C7H6O4 in P-1
functional: r2SCAN+rVV10 shifted to the HSE06 gap
direct-transition absorption onset at α = 1 × 10⁴ cm⁻¹: 3.53 eV
calculated offset of the absorption onset above the band gap: 0.18 eV
direct-transition absorption onset at α = 10 × 10⁴ cm⁻¹: 3.64 eV
direct-transition absorption coefficient α(589 nm): 0.00 per μm
ideal solar cell efficiency for a 0.5 μm thick absorber with direct absorption only: 1.2 %